Computed values

compound	space group	case	functional	result
Al<sub>2</sub>GaAs<sub>3</sub>	-	(100) thin film, film thickness ~8 Å, {110}-oriented with respect to the parent cubic axes	revPBE	theoretical band-gap energy 1.19 eV
Nb2WMo3	Cmm2	(010) surface, 9.0 Å film	DFT (PBE)	near-Fermi-level density of states (DOS, window half-width ≈ 0.2 eV) 0.794 states/eV per atom
PtSe	P4<sub>2</sub>/mmc	Sb on the Se site, 1-in-16 replacement	optB88-vdW	near-Fermi-level density of states (DOS, window half-width ≈ 0.4 eV) 0.439 states/eV per atom
Sb4S3Se3	P21/m	Cd substituting for Sb (6-fold site), 6.25% Cd	r2SCAN+D3(BJ)	lattice constant a 11.05 angstrom; lattice parameter b 3.910 angstrom; c-axis lattice parameter 11.94 angstrom; avg. dopant–NN distance (6 neighbors) 2.835 angstrom; relative change in volume per atom -1.082 %